First-principles data

Si$_2$Te, freestanding sheet by HISS -> VBM depth below vacuum 4.7 eV
trigonal Cu$_4$Al(10$\bar{1}$0) surface (P$\bar{3}$m1), t$_{film}$ = 9.1 Å by vdW-DF3-opt1 -> computed bandgap 0.0 eV
rhombohedral Ti$_3$V$_3$Pt$_2$ (R32) by DFT (PBEsol) -> ΔE$_f$ -0.6 eV per atom
monoclinic BaCaFeN$_2$(010) surface (C2/m), t$_{film}$ = 9.9 Å by hybrid DFT (HSE06) (remark: not the ground state) -> density of electronic states g(E) within roughly 0.2 eV on either side of the Fermi level 0.089 states/eV per atom, spin polarisation in the vicinity of the Fermi level 99.93 %, maximum atom-resolved spin moment 2.544 Bohr magnetons
tetragonal TiAu$_2$Sn (P4/mmm), neutral Au vacancy (V$_\text{Au}$), 32 atoms per supercell by DFT (r2SCAN) -> mean outward relaxation of the nearest neighbours around the defect -0.049 Å, maximum host-atom displacement 0.135 Å
orthorhombic Ti$_2$NbNi$_3$Cu$_3$Al$_3$ (Imm2) by DFT (PBEsol) -> ΔE$_f$ -0.4 eV per atom
tetragonal Nb$_2$PtPd$_9$ (P4/mmm), neutral Pt on the Pd site (Pt$_\text{Pd}$) (site 3 of 4), 24-atom supercell, referenced to the pure elements by MACE-MPA-0 (machine-learned potential) -> formation enthalpy -0.4 eV
MnFeSi (P3m1), neutral Mn vacancy (8-fold site), 36-atom cell by PBEsol+DMFT (remark: not the ground state) -> largest persistent d-electron local moment in the paramagnet 2.549 Bohr magnetons, largest instantaneous d-shell moment m$_{inst}$ 2.943 Bohr magnetons